First-principles data

An N atom (in C12H31MoN4; bonded to 2 C and Mo; N-C 1.45 Å, N-Mo 1.97 Å) of the adsorbed product of the step O-H* + Mo(NtBu)2(NMe2)2 → O-Mo(NtBu)(NHtBu)(NMe2)2* on α-cristobalite SiO2(101) with 4.9 single silanols per nm² (coverage 0.61 per nm²) was studied in HSE06 ΔSCF on r2SCAN+rVV10 geometries (remark: its lab check passed, but had no case like this; the product may have lower forms), where its N 1s core ionization energy (relative to the vacuum level of the surface with no adsorbate, calibrated using one experimental peak) equals 403.47 eV.
SiCl2 adsorbed on Rh(111) precovered with 7.9 CO per nm² (1.01 nm² cell) was studied in rev-vdW-DF2, where its sum of net atomic Bader charges over the adsorbate equals 0.66 e, its ΔΦ_ads equals -0.51 eV and its top harmonic vibrational frequency of the adsorbed species equals 588 cm-1.